Simulation summary

## dissociation of Ta(NH)I4* into Ta(NH)I3* and I* on N-terminated ε-TaN(10-11)
rev-vdW-DF2 results
remark: a reactant or product has no intact minimum
Ta-I bond length in the transition state (breaking bond): 3.58 Å
magnitude of the imaginary frequency at the transition state in the rigid-slab approximation: 27 cm⁻¹
net Bader charge of the adsorbate at the transition state: -1.12 e
zero-point vibrational energy correction to the forward reaction barrier: 0.00 eV

## the reaction TaI3* → TaI2* + I* on Si-terminated TaSi2(10-12)
rev-vdW-DF2 results
Ta-I bond length in the transition state (breaking bond): 3.48 Å
magnitude of the imaginary frequency at the transition state in the rigid-slab approximation: 52 cm⁻¹
net Bader charge of the adsorbate at the transition state: -0.17 e
zero-point vibrational energy correction to the forward reaction barrier: -0.01 eV

## Langmuir–Hinshelwood step Al(N(CH3)2)2* + TaI5* → Al(N(CH3)2)2I* + TaI4* on the Al-terminated Al3Ta(110) slab
rev-vdW-DF2 results
Ta-I bond length in the transition state (breaking bond): 3.78 Å
Al-I separation at the saddle point for the nascent bond: 3.65 Å
magnitude of the imaginary frequency at the transition state in the rigid-slab approximation: 29 cm⁻¹
zero-point vibrational energy correction to the forward reaction barrier: 0.01 eV